First-principles data

KHSO3 (P-1), on the lattice of KHSeO3
functional: DFT (r2SCAN)
electron band mass: 1.46 m₀